formula, system, theory, remark, log10 of the uptake rate on Mo(110) over that on SiO2 (150 °C), log10 of the uptake rate on Mo(110) over that on SiO2 (250 °C), log10 of the uptake rate on Mo(110) over that on SiO2 (350 °C)
bare Mo(110) vs. a-SiO2 (4.1 OH/nm²), "initial uptake of (diisopropylamino)silane after the inhibitor aniline (100 Pa; a layer with a one-molecule gap in each cell wherever it stays), precursor pressure of 10 Pa", transition-state theory on r2SCAN+rVV10 (no better than guessing on published processes), "this method missed its lab check on sticking probabilities; first steps on ideal surfaces, not a film's selectivity; one patch of a glass that a learned potential made; the reference surface relaxed to a lower form; the slab has a lower form; this approach missed its lab check on selectivity; uptake on Mo(110) may be too high", 0.0, 0.4, 1.2